At the r²SCAN with half a core hole level, an O atom (neighbours Ga at 1.82 Å (which has 4 O), Zn at 1.92 Å (4 O), In at 2.05 Å (5 O)) in amorphous InGaZnO4 of low density (4.75 g/cm³) (defect-free, quenched sample 3, 1 eV broadening, energy scale calibrated to ZnO's measured peak) (remark: such values missed their lab check; a learned potential made the glass) shows a X-ray absorption onset E_onset at the O K edge (0.25 Mb criterion) of 532.05 eV, an O K-edge XAS centroid (528–548 eV) of 539.24 eV, an energy position of peak 1 of 3 in the O K-edge X-ray absorption near-edge structure of 536.8 eV, an O K-edge absorption peak energy (2nd of 3 peaks) of 543.2 eV and an energy position of peak 3 of 3 in the O K-edge absorption spectrum of 545.0 eV.